{"compound": "hydroxyl-terminated wurtzite ZnO(0001) with bridging OH at a surface density of 5.6 nm⁻²", "system": "Sn atom (in C3H10NOSn; bonded to O, C and N, and to 2 O of the surface) of the adsorbed product of the step O-SnMe(NMe2)2* + H2O → O-SnMe(NMe2)(OH)* + HNMe2 (earlier: SnMe(NMe2)3 binds at O-H and loses NMe2 as HNMe2), areal coverage of 0.92 per square nanometer", "method": "r²SCAN ΔSCF on r²SCAN+rVV10 geometries", "remark": "its lab check passed, but had no case like this; the slab has an unscreened polarization field; the slab's own field lowers the top's lines by roughly 0.2 eV against the substrate's; its calibration, in a metal, may not carry over; the product may have lower forms", "Sn 3d5/2 core-level binding energy (CLBE, from the surface's pre-adsorption vacuum level, aligned to one measured peak) [eV]": 489.47}